Simulation summary

Ni₇Cu₂ in P6̄2m by r2SCAN => electronic density of states near the Fermi level (within about 0.4 eV) 1.043 states/eV per atom, spin polarisation near the Fermi level -69.57 %, largest single-site spin moment (m_max) 0.791 μ_B
Ag₂AlTe₃ in Cc by HSE06 => electronic density of states near the Fermi level (within about 0.4 eV) 0.426 states/eV per atom
C11b Cr₂Al by SCAN => electronic density of states near the Fermi level (within about 0.4 eV) 0.670 states/eV per atom
Y₆AsSe₅ in C2/m by HSE06 => electronic density of states near the Fermi level (within about 0.4 eV) 0.393 states/eV per atom